Q: What does rev-vdW-DF2 give for dissociation of adsorbed SiH3N(CH3)2 into adsorbed SiH2N(CH3)2 and adsorbed H on Ni-terminated δ-Ni2Si(100), axes ordered b < a < c, at a PF3 precoverage of 2.9 nm⁻² (1.05 nm² of surface per periodic cell) (remark: the layer rearranges into a higher form than its reference, and a lower one may exist)?
A: The length of the breaking Si-H bond in the transition state is 2.02 Å, the magnitude of the TS imaginary frequency with the slab atoms held fixed is 323 cm⁻¹, the net Bader charge on the adsorbate in the activated complex is 0.22 e and the ZPE(TS) − ZPE(reactant state) is -0.09 eV.

Task: estimate the rev-vdW-DF2 result for the reaction Si2H6* → SiH3SiH2* + H* on Si-terminated Mo3Si(110) precovered with 3.7 N(CH3)2 per nm² (1.35 nm² cell) (remark: the saddle has no imaginary mode on a rigid slab; the layer rearranges into a higher form than its reference, and a lower one may exist; the search may have missed a lower arrangement of the layer).
Answer: length of the breaking Si-H bond in the transition state 2.07 Å, net Bader charge on the adsorbate in the activated complex -1.00 e and ZPE(TS) − ZPE(reactant state) -0.08 eV

Task: estimate the rev-vdW-DF2 result for the SiHCl3* → SiCl3* + H* step on PtSi(011) with Si termination, axes b < a < c, and 17.7 Pt per nm² preadsorbed (1.58 nm² of surface per periodic cell) (remark: the saddle is mainly another motion than the bond's breaking).
Answer: length of the breaking Si-H bond in the transition state 1.55 Å, magnitude of the TS imaginary frequency with the slab atoms held fixed 37 cm⁻¹, net Bader charge on the adsorbate in the activated complex 0.07 e and ZPE(TS) − ZPE(reactant state) -0.01 eV